{"formula": "reactant complex of the gas-phase oxidative addition Rh(MeCp) + CH3CH2I → Rh(C2H5)(MeCp)I", "case": "triplet multiplicity", "xc": "ωB97X-D3(BJ)", "C–I distance (bond broken in the reaction) [Å]": 2.14, "bond order (Mayer) of the C–I bond broken on going from reactants to products": 0.99, "distance between the Rh and C atoms that become bonded in the reaction [Å]": 3.78, "Rh–C Mayer BO (bond made in the reaction)": 0.02, "distance between the Rh and I atoms that become bonded in the reaction [Å]": 2.59, "Rh–I Mayer BO (bond made in the reaction)": 0.59}
{"formula": "pre-reactive complex for the oxidative addition reaction Pt(CH₃)₂(CO) + CH₃CH₂I → Pt(C₂H₅)(CH₃)₂I(CO) in the gas phase", "case": "singlet state", "xc": "ωB97X-D3(BJ)", "C–I distance (bond broken in the reaction) [Å]": 2.13, "bond order (Mayer) of the C–I bond broken on going from reactants to products": 1.01, "distance between the Pt and C atoms that become bonded in the reaction [Å]": 3.66, "Pt–C Mayer BO (bond made in the reaction)": 0.00, "distance between the Pt and I atoms that become bonded in the reaction [Å]": 2.68, "Pt–I Mayer BO (bond made in the reaction)": 0.40}